Simulation summary

r2SCAN+rVV10 gives the molybdenum phosphide (10-10) [P-6m2]/calcium sulfide (100) [Fm-3m] interface (remark: this method failed a lab check: work of separation) a work per unit area to separate the interface into two free surfaces of 0.614 J/m².

r2SCAN+rVV10 predicts that F-43m InP(110) on Cmcm CaPtO3(110) has a work per unit area to separate the interface into two free surfaces of 2.21 J/m², a shortest nearest-neighbour distance across the interface of 1.63 Å and an interface dipole potential of -1.40 eV.

r2SCAN+rVV10 with HSE06 band edges predicts that Fm-3m LiI(100) on P4/nmm NaMgAs(001) has a valence band offset ΔEv (positive if lower in NaMgAs) of -1.62 eV and a conduction band offset ΔEc (positive if lower in NaMgAs) of 1.58 eV.

r2SCAN+rVV10 gives the Pt2B(0001) [P63/mmc]/aluminum antimonide (111)B [F-43m] interface a shortest nearest-neighbour distance across the interface of 2.40 Å and an interface dipole potential of 0.422 eV.

r2SCAN+rVV10 predicts that R-3m Sb(01-15) on R-3c GaF3(0001) (remark: this method failed a lab check: work of separation) has a work per unit area to separate the interface into two free surfaces of 0.334 J/m².

r2SCAN+rVV10 with HSE06 band edges predicts that the KGa3(112) [I-4m2]/magnesium selenide (100) [Fm-3m] interface has a valence band offset ΔEv (positive if lower in MgSe) of 1.84 eV and a conduction band offset ΔEc (positive if lower in MgSe) of -0.182 eV.

r2SCAN+rVV10 with HSE06 band edges gives the tin diselenide (0001) [P-3m1]/boron nitride (0001) [P63/mmc] interface a valence band offset ΔEv (positive if lower in BN) of 0.402 eV and a conduction band offset ΔEc (positive if lower in BN) of -3.85 eV.

HSE06 with spin–orbit coupling predicts that In0.9375Ga0.0625As/In0.75Al0.25As0.75Sb0.25 on In0.875Al0.125As(001) has a conduction band offset ΔEc (positive if lower in In0.9375Ga0.0625As) of 0.384 eV, a valence band offset ΔEv (positive if lower in In0.75Al0.25As0.75Sb0.25) of -0.141 eV, a theoretical energy gap of In0.9375Ga0.0625As of 0.322 eV and a theoretical energy gap of In0.75Al0.25As0.75Sb0.25 of 0.565 eV.

r2SCAN+rVV10 predicts that the silver(100) [Fm-3m]/cadmium oxide (100) [Fm-3m] interface has a shortest nearest-neighbour distance across the interface of 2.54 Å and an interface dipole potential of 0.128 eV.

r2SCAN+rVV10 with HSE06 band edges gives the chromium germanium telluride (0001) [R-3]/Ge4As2Te7(0001) [R-3m] interface a valence band offset ΔEv (positive if lower in Ge4As2Te7) of -0.487 eV.

r2SCAN+rVV10 predicts that the palladium diarsenide (110) [Pa-3]/barium stannate (110) [Pm-3m] interface, coincidence cell 2 has a shortest nearest-neighbour distance across the interface of 2.09 Å and an interface dipole potential of -0.0422 eV.

r2SCAN+rVV10 with HSE06 band edges predicts that the calcium fluoride (111) [Fm-3m]/RbDyO2(0001) [R-3m] interface, coincidence cell 2 (remark: 4f levels left out) has a valence band offset ΔEv (positive if lower in RbDyO2) of -6.96 eV and a conduction band offset ΔEc (positive if lower in RbDyO2) of -2.50 eV.

r2SCAN+rVV10 predicts that the cuprous oxide (110) [Pn-3m]/Ba2ZrO4(001) [I4/mmm] interface has a work per unit area to separate the interface into two free surfaces of 1.65 J/m², a shortest nearest-neighbour distance across the interface of 1.77 Å and an interface dipole potential of 2.12 eV.

r2SCAN+rVV10 with HSE06 band edges gives the zinc selenide (111)A [F-43m]/indium monoselenide (0001) [R3m] interface a valence band offset ΔEv (positive if lower in InSe) of 0.649 eV and a conduction band offset ΔEc (positive if lower in InSe) of 1.87 eV.

r2SCAN+rVV10 with HSE06 band edges gives the zinc germanium arsenide (100) [I-42d]/gallium arsenide (100) [F-43m] interface, coincidence cell 2 a valence band offset ΔEv (positive if lower in GaAs) of 0.0951 eV and a conduction band offset ΔEc (positive if lower in GaAs) of -0.190 eV.

r2SCAN with HSE06 band edges gives VGe2 on SiGe(001) an n-type SBH of 0.685 eV and a p-type SBH of 0.349 eV.

r2SCAN+rVV10 gives the ferric oxide (01-12) [R-3c]/gallium oxide (01-12) [R-3c] interface, coincidence cell 2 a work per unit area to separate the interface into two free surfaces of 3.09 J/m², a shortest nearest-neighbour distance across the interface of 1.92 Å and an interface dipole potential of -0.156 eV.

HSE06 with spin–orbit coupling gives In0.25Ga0.75As0.75Sb0.25/Al0.5625Ga0.4375As0.375Sb0.625 on InP(001) a conduction band offset ΔEc (positive if lower in In0.25Ga0.75As0.75Sb0.25) of 0.817 eV, a valence band offset ΔEv (positive if lower in Al0.5625Ga0.4375As0.375Sb0.625) of 0.0185 eV, a theoretical energy gap of In0.25Ga0.75As0.75Sb0.25 of 0.534 eV and a theoretical energy gap of Al0.5625Ga0.4375As0.375Sb0.625 of 1.37 eV.

r2SCAN+rVV10 with HSE06 band edges predicts that Fm-3m LiCl(100) on P21/c La2SiO5(100) has a valence band offset ΔEv (positive if lower in La2SiO5) of -0.969 eV and a conduction band offset ΔEc (positive if lower in La2SiO5) of 0.683 eV.

r2SCAN+rVV10 with HSE06 band edges predicts that the gallium phosphide (110) [F-43m]/strontium titanate (110) [Pm-3m] interface, coincidence cell 3 has a valence band offset ΔEv (positive if lower in SrTiO3) of 1.67 eV and a conduction band offset ΔEc (positive if lower in SrTiO3) of 0.551 eV.

r2SCAN+rVV10 gives Pm-3m CsPbCl3(110) on Pnma CsPbBr3(010) a work per unit area to separate the interface into two free surfaces of 0.300 J/m², a shortest nearest-neighbour distance across the interface of 2.82 Å and an interface dipole potential of -0.267 eV.

r2SCAN+rVV10 gives Cmcm TiSi2(010) on Fm-3m Na2Te(111) a shortest nearest-neighbour distance across the interface of 3.00 Å and an interface dipole potential of 1.62 eV.

r2SCAN+rVV10 with HSE06 band edges gives the lithium orthoniobate (100) [I-43m]/palladium diselenide (001) [Pbca] interface a valence band offset ΔEv (positive if lower in PdSe2) of -2.29 eV and a conduction band offset ΔEc (positive if lower in PdSe2) of 2.53 eV.

r²SCAN predicts that the (011) surface of NbV2W7 [P2/m] has a surface formation energy of 3.54 J/m².